With transition-state theory on rev-vdW-DF2//r²SCAN+rVV10, we obtain for the reaction O-WCl3(OH)* + H2O → O-WCl2(OH)2* + HCl (co-reactant's ligand exchange; following O-H* + WCl5 → O-WCl4* + HCl and then O-WCl4* + H2O → O-WCl3(OH)* + HCl; the grafted W is bonded to one O and one OH of the surface) on silanol-terminated SiO2(101) in the α-cristobalite structure, αOH = 4.9 OH/nm² (single silanols only) (surface supercell of 1.63 nm²) (remark: r2SCAN+rVV10 missed its lab check on barriers; a higher saddle may lie on the way; a lower path may exist; the products lie above the transition state) a log10 of the reaction rate per free site in s⁻¹ from the gas at 1 Torr and 300 °C of 3.1, a log10 of the reaction rate per free site in s⁻¹ from the gas at 1 Torr and 400 °C of 3.0, a lg(k/s⁻¹), adsorbed state → TS, at 100 °C of 0.1, a lg(k/s⁻¹), adsorbed state → TS, at 200 °C of 2.7, a lg(k/s⁻¹), adsorbed state → TS, at 300 °C of 4.3 and a lg(k/s⁻¹), adsorbed state → TS, at 400 °C of 5.5.
Calculations on the etch step Cl2(g) → Cl (on its neighbour Ge) + Cl (on the site's own Ge), with the surface's Ge-Ge (the named bond) parted (the first reaction of Cl2 near the Ge-Ge chain bond of (*Ge)(*GeF)GeF2; once the site has reacted with 1 F2) on (110) surface of germanium with one F atop every top-layer Ge atom (cell area 1.36 nm²) with transition-state theory on ωB97M-V//r²SCAN+rVV10 (remark: r2SCAN+rVV10 missed its lab check on barriers; another bond may react more easily; this method's largest rise lies between other states) yield a log10 of the reaction rate per free site (s⁻¹) from the gas at 1 Torr and 25 °C of -4.6, a log10 of the reaction rate per free site (s⁻¹) from the gas at 1 Torr and 250 °C of -1.7, a log10 of the reaction rate per free site (s⁻¹) from the gas at 1 Torr and 600 °C of 0.0, a log10 of the rate coefficient in s⁻¹ for crossing the activation barrier from the adsorbed state, 25 °C of 0.1, a log10 of the rate coefficient in s⁻¹ for crossing the activation barrier from the adsorbed state, 250 °C of 5.1 and a log10 of the rate coefficient in s⁻¹ for crossing the activation barrier from the adsorbed state, 600 °C of 7.8.